First-principles data

the first intermediate in the cleavage of the B–N bond of the SiBN cluster model B(OH)2-NHSiH3 by HF in aqueous solution (3 further explicit waters, etchant at 1 mol/L, associative path; at this point: adduct) was studied in B3LYP-D4/C-PCM, where its B-N distance (bond to the leaving group) equals 1.523 Å, its B-F distance (new bond) equals 1.451 Å and its angle between the new bond and the bond to the leaving group equals 112 degrees.
the reactant complex of the gas-phase ligand exchange Si(CH3)3(N(CH3)2) + BH3 → SiH(CH3)3 + BH2N(CH3)2 (calculated as a singlet) was studied in ωB97X-D3(BJ), where its B-N distance (bond that the reaction forms) equals 1.64 Å and its B-N Mayer bond order (bond that the reaction forms) equals 0.69.
the first transition state in the aqueous cleavage of the B-N bond of B(NH2)(OH)-NHB(NH2)2 (a cluster model of boron nitride) by acid hydrolysis with H3O⁺ (3 further explicit waters, etchant at 1 mol/L, associative path; at this point: B-O forms) was studied in B3LYP-D4/C-PCM, where its B-N distance (bond to the leaving group) equals 1.428 Å, its magnitude of the imaginary frequency equals 190 cm-1, its B-O distance (forming bond) equals 2.071 Å and its angle between the forming bond and the bond to the leaving group equals 105 degrees.